Simulation summary

crystal; system; functional; remark; result
bromine-terminated silicon (100) in the 2×1 reconstruction (one Br at each end of every dimer); one impact of a neutral 75 eV Ar atom, normal incidence at 0 K, aimed 0.1 Å off the highest Si, the path missing an Br 2.1 Å above the top by 0.77 Å and a top-level Si by 0.10 Å, z measured downward from the host's highest atom, negative above it; r2SCAN molecular dynamics; "the total energy wasn't well conserved; one trajectory, not a mean"; "kinetic energy of the slab (at 19.6 fs) 22.24 eV; kinetic energy of the slab (at 24.7 fs) 32.73 eV; kinetic energy of the slab (at 66.2 fs) 44.34 eV; kinetic energy of the slab (at 154 fs) 30.88 eV; kinetic energy of the slab (at 212.4 fs) 17.09 eV; kinetic energy of the slab (at 293.4 fs) 18.50 eV"
TiN(001)/amorphous Al2O3/TiN(001); "Ti atom (bonded to 5 N at 2.02 to 2.21 Å; 2.2 Å from the defect's centre; in the electrode's outer plane) at an O vacancy (2.2 Å into the amorphous Al2O3 from the electrode's outer plane) in a stack"; PBEsol ΔSCF on r2SCAN geometries; "atoms' shifts narrowly missed their lab check; one small model of the interface; the stack has a lower, rebuilt form"; "core-level Ti 2p3/2 binding energy (from the Fermi level, calibrated to one measured line) 455.59 eV; core-level Ti 2p binding-energy shift (relative to the mean line inside the electrode without the defect) -0.02 eV; initial-state part of the Ti 2p shift (relative to the mean line inside the electrode without the defect) 0.04 eV; final-state (screening) part of the Ti 2p shift (relative to the mean line inside the electrode without the defect) -0.06 eV"
porous OSG (SiCOH) network of composition Si27C18O45H54 with three Si atoms for every two methyl groups; reaction Si-O + H2S → Si-SH + H-O of one molecule with one Si-O bond, mean of representative bonds, n = 3; PBE0-D3(BJ) on r2SCAN+rVV10 geometries; "barely checked against measurements; the glass is a bond-switching model; probably about 0.2 eV too low, to judge by coupled cluster on molecules"; "transition-state energy (relative to the free gas and the empty glass) 1.83 eV; activation barrier (from the molecule's lowest state beside the bond) 2.21 eV"
Rh(C2H4)Cp adsorbed on Rh(100); -; rev-vdW-DF2; "a bond is so stretched that an adsorbate may be little more than its pieces; a pose with a barely broken bond is lower; some starts fell apart, so it may be short-lived"; "shortest bond from adsorbate Rh to surface Rh 2.54 Å; shortest bond from adsorbate C to surface Rh 2.10 Å; Rh-C bond length within the adsorbate 2.34 Å; longest C-C bond length within the adsorbate 1.49 Å; Rh-H bond length within the adsorbate 1.87 Å; C-H bond length within the adsorbate 1.17 Å"
a-SiO2 with 4.1 F/nm²; ligand transfer F* + Si(CH3)3(NMe2) → NMe2* + SiF(CH3)3, which hands NMe2 to a top Si atom (originally bonded to 3 O and 1 F), 1.45 nm² slab cell; HSE06-D3(BJ)//r2SCAN+rVV10; "r2SCAN+rVV10 missed its lab check on barriers; a higher saddle may lie on the way; one patch of a glass that a learned potential made; the surface is metastable, as it has a lower form"; "activation barrier (from the adsorbed state) 1.24 eV; transition-state energy (relative to the separated reactants) 0.62 eV; reverse barrier (from the adsorbed products) 1.18 eV; overall barrier (largest rise from any state to a later one, desorption included) 1.24 eV"
rs-ZnO with 2.08% Sn and 2.08% charge-compensating vacancies on the cation sites; σ = 0, single SQS configuration, Zn46SnO48; DFT (LDA); the same calculation in r2SCAN+rVV10 missed its lab check; energy relative to the wurtzite phase 170.9 meV per formula unit
amorphous Ga-Zn-O with Ga:Zn = 1:5; "Zn atom (bonded to 4 O; 2.67 Å from the defect) at interstitial H (charge +1; as a hydroxyl; nearest metals Zn at 2.6 Å, Zn at 2.6 Å, Zn at 2.7 Å, Zn at 3.1 Å and Ga at 3.4 Å)"; DFT-r2SCAN; "not checked against measurements; a learned potential made the glass; includes a lasting rearrangement of the glass; without the cell's charged background, about 0.2 eV higher per unit of positive charge; with the core hole its sign may differ"; "initial-state Zn 1s binding-energy shift (relative to its element's mean in the defect-free film) 0.46 eV; initial-state Zn 1s binding-energy shift (relative to the same atom without the defect) 0.33 eV"
reaction of Sn(OH)2Cl2 with H2O to form Sn(OH)3Cl and HCl in the gas phase; -; transition-state theory with Eckart tunneling on PBE0-D3(BJ)//ωB97X-D3(BJ); the same calculation in ωB97M-V missed its lab check on rates; "log10 of the rate constant in cm³ molecule⁻¹ s⁻¹ (100 °C, high-pressure limit) -19.3; log10 of the rate constant in cm³ molecule⁻¹ s⁻¹ (200 °C, high-pressure limit) -18.2; log10 of the rate constant in cm³ molecule⁻¹ s⁻¹ (300 °C, high-pressure limit) -17.5; log10 of the rate constant in cm³ molecule⁻¹ s⁻¹ (400 °C, high-pressure limit) -16.9"
Ge-doped antipolar orthorhombic Pbca Hf0.25Zr0.75O2 with 3.12% of the cation sites occupied by Ge; σ = 0, single SQS configuration, Zr24Hf7GeO64; DFT-r2SCAN; not checked against measurements; energy relative to the polar Pca21 phase 5.3 meV per formula unit
amorphous InGaZnO4 bearing 6.9 OH groups per square nanometer; "surface O atom (bonded to 2 Ga, and to Ta of the adsorbate; 1.5 Å below the adsorbate-free surface's top heavy atom) beside the adsorbed product of the step O-Ta(NtBu)(NEt2)2* + H2O → O-Ta(NtBu)(NEt2)(OH)* + HNEt2 (earlier: Ta(NtBu)(NEt2)3 binds at O-H and loses NEt2 as HNEt2), areal coverage of 0.86 per square nanometer"; PBEsol ΔSCF on r2SCAN+rVV10 geometries; "its lab check passed, but had no case like this; one small patch, and a learned potential made the glass; the surface is metastable, as it has a lower form; the product may have lower forms"; "core-level O 1s binding energy (from the vacuum level of the adsorbate-free surface, calibrated to one measured line) 535.33 eV; core-level O 1s binding-energy shift (relative to the substrate's own line) 0.69 eV"
zinc blende aluminum antimonide; point defect Ba(Al); DD-RSH-CAM; this method missed its lab check on levels; zero phonon line (electron capture at charge 0) 1.06 eV
atomic F on the Ru/Si-terminated CsCl-type RuSi(110) surface; F adlayer at 9.6 at./nm² (7 at./cell), energetically preferred site of the most weakly held atom, rest of the layer still on the surface; rev-vdW-DF2; metastable, as a structure with another adatom moved lies lower; "largest displacement of a host atom (in the cell, from all its F atoms together) 0.74 Å; strain energy of the host lattice (in the cell, from all its F atoms together) 3.51 eV"
amorphous Zn2SiO4; reaction Si-O + H2 → Si-H + H-O of one molecule with one Si-O bond, at one 1.68 Å bond picked as typical, with the attacked Si bonded to 4 O, and the leaving O to 1 Si and 3 Zn at angles of 87°, 108° and 108° to the bond; PBE0-D3(BJ) on r2SCAN+rVV10 geometries; "a learned potential made the glass; reducing the cations instead may be far more favourable; the highest of 2 saddles"; calculated gap of the cell at Γ (at the transition state) 4.75 eV
gaseous In(SH)3; name: tris(sulfanyl)indium; binary-encounter-Bethe (BEB) theory on G0W0 levels//ωB97X-D3(BJ); this method missed its lab check; peak total electron-impact ionization cross section 16.7 Å²
diamond-cubic germanium; (H(i) + Al(Ge)) complex, most stable geometry for each charge state; DFT-HSE06; -; "lowest principal value of the elastic dipole (positive if it expands the crystal) (charge 0) 4.7 eV; middle principal value of the elastic dipole (positive if it expands the crystal) (charge 0) 5.0 eV; highest principal value of the elastic dipole (positive if it expands the crystal) (charge 0) 7.0 eV"
fluorinated monoclinic HfO2(001) (7.6 bridging F per nm²) after a further 5.7 replacements per nm² of O by 2 F; recoil ejection of F from the surface, F atom 2.37 Å below the topmost atom, with 3 F-Hf bonds to the surface, recoil along the outward surface normal, 1.06 nm² cell, 0 K; PBEsol on r2SCAN geometries; not checked against measurements; frozen-atom removal energy (to take neutral F far away with every atom frozen) 7.50 eV
α-AlF3(11-20); reaction Al* + 3 F* + 3 HCOOH(g) → Al vacancy + Al(HCOO)3(g) + 3 HF(g) at a top Al atom (originally bonded to 5 F), 1.39 nm² cell; r2SCAN+rVV10; this method missed its lab check on which materials etch; overall reaction energy per atom removed 4.07 eV
reaction ZrCpCl3* → Zr(cyclo[CCHCHCHCH])Cl3* + H* on Si-terminated ZrSi2(021) (axes c < a < b); -; RPBE//rev-vdW-DF2; the barrier may be too low, as DFT didn't follow the whole path; energy of the transition state relative to the gas-phase reactant 1.43 eV
thermal ALD of cobalt films on the Co(0001) substrate by sequential exposures to [Co(acac)2] and SiH(CH3)3; doses: 10 Pa for 2 s then 100 Pa for 10 s, with 5 s purges, acac: acetylacetonate; a mean-field microkinetic model on r2SCAN+rVV10//rev-vdW-DF2 (worse than guessing on published processes); "this model missed its lab check; the model has no sink for the precursor's carbon, so any that stays limits growth; the precursor may be bound too weakly, as this method favours another spin; saturation is unsure, as dense layers rebuild the surface; no growth of Co, with solid SiO2 favoured; that may be false, as this functional puts deposition too far uphill"; net Co growth per cycle (100 °C) 0.00 atoms/nm²
m-zirconia; point defect As(O), O sublattice position coordinated by 4 Zr atoms, mean separation 2.21 Å, total spin magnetization 1 μB (charge state +4), 0 μB (charge state +3); DD-r2SCAN; "it has rearranged away from the named sites; one charge is never the lowest (negative U); such values missed their lab check"; emission width at 0 K (electron capture at charge +4) 0.51 eV
SiHCl3/H:4H-SiC(0001), with each top-layer Si bonded to a single H; molecularly adsorbed at 1.02 per nm²; r2SCAN+rVV10; not checked against measurements; adsorption energy (negative if bound) -0.27 eV
hydroxylated hexagonal La2O3(0001), with 10.0 OH per nm²; "reaction O-H* + Si2Cl6 → O-Si(SiCl3)Cl2* + HCl (first ligand exchange; SiCl3 = trichlorosilyl), 1.20 nm² cell"; rev-vdW-DF2//r2SCAN+rVV10; "r2SCAN+rVV10 missed its lab check on barriers; a higher saddle may lie on the way; a lower path may exist; the path ends above the lowest product, and the step's own rise may be far lower; the products lie above the transition state; the saddle covers only part of the step; the saddle may be that of another motion"; overall barrier (largest rise from any state to a later one, desorption included) 1.63 eV
bixbyite Dy2O3; Au substitutional on Dy, 24d site, 6 oxygen neighbours, average distance 2.28 Å, growth conditions that minimize the formation energy, with gold at 0 eV and dysprosium at -7.83 eV relative to the pure elements; r2SCAN with HSE06 band edges; "the guest's 4f shell is frozen; not checked against measurements"; "formation energy with Fermi level at valence band top (charge +2) -0.07 eV; formation energy with Fermi level at valence band top (charge 0) 2.35 eV; formation energy with Fermi level at valence band top (charge -1) 5.27 eV; formation energy with Fermi level at valence band top (charge -2) 7.84 eV; formation energy with Fermi level at valence band top (charge -3) 13.32 eV; formation energy with Fermi level in mid gap 2.35 eV"
amorphous In-Ga-Zn oxide (In:Ga:Zn = 1:3:6); "O atom (bonded to 2 Ga and 2 Zn; 2.53 Å from the defect) at an O vacancy (charge +2; the missing O was bonded to 1 Ga and 2 Zn; nearest metals Zn at 1.8 Å, Ga at 2.4 Å, Zn at 2.5 Å, Zn at 2.7 Å and Ga at 2.8 Å)"; DFT-r2SCAN; "not checked against measurements; a learned potential made the glass; includes a lasting rearrangement of the glass; without the cell's charged background, about 0.2 eV higher per unit of positive charge; with the core hole its sign may differ"; "initial-state O 1s binding-energy shift (relative to its element's mean in the defect-free film) 0.86 eV; initial-state O 1s binding-energy shift (relative to the same atom without the defect) 0.31 eV"
heavily germanium-doped AlAs (F-43m, 1.4×10²¹ dopant atoms/cm³ on 6.25% of the arsenic sites); neutral dopants in a periodic supercell, undoped r2SCAN lattice parameters, without SOC; HSE06 on r2SCAN geometries; not checked against measurements; "shift of the valence band edge on doping (aligned at the host's cores) 0.293 eV; spectral weight kept by the valence band edge 83 %; share of the valence band edge on Ge 17 %; shift of the conduction band edge on doping (aligned at the host's cores) 0.063 eV; spectral weight kept by the conduction band edge 99 %; share of the conduction band edge on Ge 2.2 %"
aqueous Si-Si bond oxidation reaction Si(SiH3)(OH)2-SiH3 + H2O2 (cluster model of silicon); stepwise oxidation mechanism, 6 additional explicit waters, etchant concentration 1 mol/L; ωB97M-V/SMD//B3LYP-D4; this method missed its lab check; "gas-phase electronic part of the Gibbs energy barrier at 25 °C 11.5 kJ/mol; continuum solvation part of the Gibbs energy barrier at 25 °C 18.6 kJ/mol; zero-point part of the Gibbs energy barrier at 25 °C 1.2 kJ/mol; thermal enthalpy part of the Gibbs energy barrier at 25 °C -2.5 kJ/mol; entropic (-TΔS) part of the Gibbs energy barrier at 25 °C 59.1 kJ/mol"
surface-hydroxylated α-Al2O3(0001) with bridge-bonded OH at an areal density of 15.3 nm⁻²; "band of the antisymmetric Ru-C stretch of C bonded to O and Ru (mixed with the skeletal bend at Ru bonded to six C and O; one mode per cell) at the reacting site after the step Ru(chd)(CO)3 → Ru(chd)(CO)2* + CO (chd = 1,3-cyclohexadiene), 1.4 nm² per periodic cell"; r2SCAN+rVV10; "not checked against measurements; the product may have lower forms"; infrared intensity (per cell, field normal to the surface) 0.9 km/mol
disilicon dinitride oxide; silicon recoil atom, sinoite, axes c < b < a, struck atom with 3 N and 1 O bonds, 200-atom supercell at 0 K, kick tilted about 3° from [-100], 15° from aiming at a bonded neighbour, straight-line impact parameter 0.2 Å relative to the Si atom 3.1 Å ahead, single MD run after a 27.1 eV kick; r2SCAN molecular dynamics; -; "distance of the struck atom from its site (at 36.25 fs) 1.16 Å; distance of the struck atom from its site (at 55.55 fs) 1.03 Å; distance of the struck atom from its site (at 82.85 fs) 0.40 Å; distance of the struck atom from its site (at 124.16 fs) 0.62 Å; distance of the struck atom from its site (at 185.35 fs) 1.01 Å; distance of the struck atom from its site (at 276.58 fs) 0.24 Å"
N2O(a) → N2(a) + O(a) on Ru(0001) precovered with 1.3 1,5-COD/nm²; 1.59 nm² cell, cod: 1,5-cyclooctadiene; RPBE//rev-vdW-DF2; "the clean surface's value is doubtful; the clean surface's cell may differ in width"; energy of the transition state less that on the clean surface, both relative to the gas 0.00 eV
SiH3CH3 adsorbed on the Si-terminated (10-12) face of NbSi2 after preadsorption of 7.8 CH3O species per nm²; slab cell with a surface area of 1.53 nm²; RPBE//rev-vdW-DF2; "the same calculation in rev-vdW-DF2 missed its lab check on clean surfaces; the surface itself rearranges; an adsorbed state may be short-lived"; adsorption energy (negative if bound) 0.15 eV
periclase (magnesium oxide); point defect S(O), charge +3, spin 1/2, about C1 symmetry, nucleus: Mg with 5 O at 1.91 to 2.17 Å and 1 S at 2.35 Å, 2.35 Å from the atom with the most spin; PBEsol on HSE06 geometries; this charge is never the stable one; "quadrupole coupling eQVzz/h of ²⁵Mg -4.42 MHz; net spin on the atom (in its Voronoi cell) 0.012 electrons"
zinc blende indium phosphide; point defect Bi(In), N↑ − N↓ equivalent to 1 μB at q = +1 and 0 μB at q = 0; DD-r2SCAN; -; "mass-weighted displacement ΔQ between the charge states (+1/0) 1.46 amu^½ Å; largest displacement of an atom between the charge states (+1/0) 0.06 Å"